Computed values

compound  system  method  computed bandgap energy [eV]
SrNi2Ga2  (001) film, about 9 Å thick (on the ordered crystal's own axes), with Au for the outermost Ni  GGA-PBEsol  0.00